a short-circuited Cu(111)/ZrO2(001)/Cu(111) capacitor with a polar Pca2_1 film (8 cation layers thick, fcc Cu strained to match the film, abrupt interfaces, single domain, polarization referenced to cubic fluorite) was studied in r2SCAN+rVV10 (remark: this method missed its lab check; includes any change in the interface's bonding), where its change in the electron barrier on polarization switching (pointing away from the electrode minus toward it) equals -0.33 eV, its change in the electron barrier on polarization switching (pointing away from the electrode minus toward it, scaled to a thick film) equals -0.29 eV and its effective screening length equals -0.023 Å.
Al(C2H5)Br2* → Al(C2H5)Br* + Br* on Al/Sc-terminated Al3Sc(111) was studied in RPBE//rev-vdW-DF2 (remark: this method puts whole depositions too far uphill), where its reaction energy (each species adsorbed separately) equals -0.24 eV.
Hydrogen on the arsenic site (H_As) in zinc-blende InAs (net charge +2, off-centre H in the optimised geometry, akin to an interstitial with an adjacent vacancy) was studied in r²SCAN, where its displacement of H from the lattice site equals 1.03 Å.
Within r2SCAN+rVV10, a surface O atom (bonded to Si, and to O of the adsorbate; 1.5 Å below the adsorbate-free surface's top heavy atom) beside adsorbed atomic O on a-SiO2 (4.1 Si-CH3/nm²) (surface concentration Γ = 0.69 nm⁻²) (remark: one small patch, and a learned potential made the glass; at best metastable, as a reacted form is lower; a bond of the surface opens) is found to have a bond length O-Si of 1.67 Å and a bond length O-O (to the adsorbate) of 1.47 Å.
The band of the O-H stretch of hydrogen-bonded OH bonded to two Al (the lower in wavenumber of 2 such; one mode per cell) at the reacting site after the step O-H* + SiMe3(NMe2) → O-SiMe3* + HNMe2 on hydroxylated alpha-Al2O3 (0001) carrying 15.3 × 10¹⁴ bridging OH/cm² (1.4 nm² per periodic cell) was studied in rev-vdW-DF2 (remark: the product may have lower forms), where its mean length of the stretching bonds equals 0.976 Å.
An O atom (bonded to 1 Ga and 2 Zn; 3.63 Å from the defect) at an O vacancy holding two H (charge +2; as one H on metal and a hydroxyl; the missing O was bonded to 3 In and 1 Zn; nearest metals In at 2.1 Å, In at 2.1 Å, In at 2.6 Å, Zn at 2.7 Å and Ga at 3.2 Å) in InGaZnO4 quenched into the amorphous state at 3 K ps⁻¹ was studied in HSE06 on r2SCAN geometries (remark: such values missed their lab check; a learned potential made the glass), where its quadrupole coupling C_Q of ¹⁷O equals 5.19 MHz.
Within r²SCAN, an interstitial phosphorus atom (P_i) in cubic Cu (Fm-3m) (a further low-energy defect structure, 7 Cu adjacent to the P atom, which lies 1.56 Å from the closest ideal Cu site) is found to have a vibrational energy ħω of P in the fixed host (lowest of three modes) of 41 meV, a vibrational energy ħω of P in the fixed host (middle of three modes) of 49 meV and a vibrational energy ħω of P in the fixed host (highest of three modes) of 49 meV.
Within r2SCAN+rVV10, a surface F atom (bonded to Hf of the adsorbate; 0.1 Å above the adsorbate-free surface's top heavy atom) beside reacted HfCl4 (split into Cl3FHf (with F from the slab, on F) and Cl (on Si)) on Si(111):F with a single F on every topmost Si atom (surface concentration Γ = 0.87 nm⁻²) (remark: an idealized termination; other products may be lower) is found to have a bond length F-Hf (to the adsorbate) of 1.93 Å.
Within r2SCAN+rVV10, OH on an initially clean TiO2(101) surface, anatase polymorph (adsorbed without dissociation, 0.86/nm²) is found to have a deformation energy of the surface of 0.20 eV, a deformation energy of the adsorbate of 0.00 eV, an interaction energy of the deformed adsorbate and surface of -1.12 eV, a nonlocal dispersion term of the adsorption energy of -0.11 eV, a zero-point energy change on adsorption of 0.11 eV and a highest harmonic wavenumber of the adsorbate of 3707 cm-1.
Within r2SCAN+rVV10, column-ordered B-substituted AlN (16.7% of cations, whole columns along c) in the layered hexagonal structure with the buckling fixed at zero (no external stress, supercell composition Al40B8N48) (remark: not checked against measurements) is found to have an energy relative to the wurtzite phase of 390.9 meV per formula unit.
cleavage of hydrogen from surface-bound CHNH2, with CHNH and H both staying adsorbed, on C54-TiSi2(111) terminated by silicon was studied in r2SCAN+rVV10//rev-vdW-DF2 (remark: the same calculation in rev-vdW-DF2 missed its lab check), where its activation barrier from the adsorbed reactant equals 1.08 eV.
the aqueous reaction Si(OH)2(OSiH3)(CH(CH3)2) + HF → SiF(OH)2(CH(CH3)2) + SiH3(OH) (undissociated species, c = 1 mol/L, pure H2O as implicit solvent only) was studied in LC-ωPBE-D3(BJ)/SMD//B3LYP-D4 (remark: checked against only a few measurements; the continuum hydrates HF too weakly), where its Gibbs energy of reaction at 25 °C equals -27.9 kJ/mol.